Formula; Space group; Theory; Remark; Enthalpy of formation [eV per atom]
CaPS3; R-3, No. 148; PBEsol+D3(BJ); doubtful: it includes the strain energy of another functional's geometry; -1.14
AuBiO2; P6_3/mmc, No. 194; rSCAN; doubtful: it includes the strain energy of another functional's geometry; -0.70
Co4ZnGaN2; P-6m2, No. 187; PBEsol; -; -0.08
MgScInAl; Pmmm; RPA@r²SCAN; -; -0.36
Cs3RbK2As2; P3m1, No. 156; r2SCAN; -; -0.44
Fe3Au5; P2/m, No. 10; LDA; "not the ground state; doubtful: it includes the strain energy of another functional's geometry"; 0.31
Y2PtPd3; R-3m, No. 166; rSCAN; doubtful: it includes the strain energy of another functional's geometry; -0.92
Sc5FeAg4; P4/mmm, No. 123; PET-OMat-S (machine-learned potential); -; -0.25